Q: What does PBEsol give for orthorhombic ordered Zr0.5Ti0.5O2 (space group Cmmm, No. 65)?
A: The lattice constant a is 6.641 Å, the lattice constant b is 6.707 Å, the lattice constant c is 3.108 Å, the density is 4.873 g/cm³, the mean distance to the nearest neighbour is 1.986 Å and the mean distance from Ti to its 6 nearest neighbours is 1.980 Å.
Experimentally, Zr0.5Ti0.5O2 (orthorhombic, Pbcn) has a density of 5.15 g/cm³ (theoretical density from unit cell).

Task: estimate the PBEsol result for the rhombohedral LiMoC2 (11-20) surface (space group R-3m, No. 166) (6.1 Å thick layer).
Answer: surface energy 1.19 J/m2

Q: What does PBEsol give for trigonal ordered In0.5Al0.5Sb (space group P3m1, No. 156)?
A: The formation energy is -0.07 eV/atom.

Task: estimate the PBE0@PBE result for the (10-11) surface of ilmenite NaSbO3 (space group R-3) (4.5 Å film).
Answer: electron affinity 3.36 eV

Q: What does PET-OMat-S (machine-learned potential) give for a neutral vacancy on the W sublattice (VW) (next to 6 S) in a sheet of W3S5Te (27-atom supercell, referenced to the pure elements)?
A: The formation energy is 5.53 eV.

Task: estimate the PBEsol+D3(BJ) result for a sheet of Bi2InSbTe6 (remark: doubtful).
Answer: electron affinity 4.64 eV

Task: estimate the MACE-MPA-0 (machine-learned potential) result for orthorhombic Ga4CO4 (space group Cmc21, No. 36).
Answer: shear modulus (Hill average) 40.35 GPa, Young's modulus (Hill average) 103.0 GPa, highest zone-centre vibration of the computed cell 627.3 cm⁻¹, Poisson's ratio (Hill average) 0.277, longitudinal speed of sound in a polycrystal 5.299 km/s and transverse speed of sound in a polycrystal 2.943 km/s

Task: estimate the optB86b-vdW result for Br incorporated on the S sublattice (BrS) (next to 3 In) in hexagonal ordered In0.5Ga0.5S (space group P-6m2, No. 187) (6.25% Br doping) (remark: doubtful: the moment doesn't fit the electron count, so bands are partly filled on this k-mesh).
Answer: net spin moment of the cell 0.558 μB and largest spin moment on one atom 0.079 μB

Q: What does PBE give for a neutral Zn vacancy (site 2 of 2) in CdZn2S3 (space group R3) (24-atom cell, from the pure elements)?
A: The formation energy is 4.05 eV.

Q: What does PBEsol give for tetragonal BaZn2P2 (space group I4/mmm, No. 139)?
A: The calculated band gap is 0.00 eV.

Task: estimate the PBEsol result for monoclinic CuF2 (space group P21/c).
Answer: shortest distance between two atoms 1.920 Å

Q: What does PBE give for a thin film exposing the (10-10) face of AuCuSn2 (thickness ~8 Å, Sb replacing the outermost Sn atoms)?
A: The work function is 4.87 eV.

Q: What does PBE+D3 give for the alpha-cristobalite silica (0 0 1) surface (5.3 Å thick layer)?
A: The ionization potential is 7.50 eV.
Measurements on SiO2 (amorphous) find an ionisation energy of 9.4 eV.

Task: estimate the LDA result for the trigonal SrMg2N2 (11-20) surface (space group P-3m1, No. 164) (3.6 Å thick layer) (remark: doubtful: it includes the strain energy of another functional's geometry).
Answer: surface energy 1.35 J/m2

Q: What does LDA give for triclinic CsZnBP2O8 (space group P-1, No. 2)?
A: The formation energy is -2.58 eV/atom.

Q: What does HSE06@PBE give for the zinc-blende cadmium telluride (1 1 0) surface (7.0 Å thick layer)?
A: The ionization potential is 5.71 eV.
When it is measured, the ionisation energy is 5.78 eV ((110) face, photothreshold).

Q: What does PBE give for TaNbN2 (space group P-6m2)?
A: The elastic constant C44 is 224.7 GPa.

Q: What does r2SCAN+D3(BJ) give for monoclinic Mo3S4SeTe (space group Cm, No. 8)?
A: The lattice constant a is 13.06 Å, the lattice constant b is 3.252 Å and the lattice constant c is 9.973 Å.

Q: What does PET-OMat-S (machine-learned potential) give for VMnCrAlO6 (space group R3)?
A: The shear modulus (Hill average) is 50.70 GPa, the Young's modulus (Hill average) is 139.3 GPa, the elastic constant C11 is 261.3 GPa, the elastic constant C12 is 206.1 GPa, the elastic constant C13 is 118.6 GPa and the elastic constant C33 is 260.9 GPa.

Q: What does PBE give for the rhombohedral ordered Zr0.5Ti0.5N (11-20) surface (space group R-3m, No. 166) (9.4 Å thick layer) (remark: doubtful)?
A: The density of states within about 0.2 eV of the Fermi level is 0.369 states/eV per atom.

Q: What does HSE06@PBE give for a two-dimensional structure of orthorhombic ordered W0.5Mo0.5O3 (space group Pmc21, No. 26) (1-layer)?
A: The calculated band gap is 2.75 eV.

Task: estimate the MS2 result for Al3Ga2P4Sb (space group Cm).
Answer: calculated band gap 1.04 eV

Q: What does PBE give for the cubic MnFePtGa (1 1 0) surface (space group F-43m, No. 216) (8.5 Å thick layer)?
A: The work function is 4.69 eV.

Task: estimate the PBEsol result for Mn9InGa2 (space group P-62m) (remark: doubtful).
Answer: formation energy 0.14 eV/atom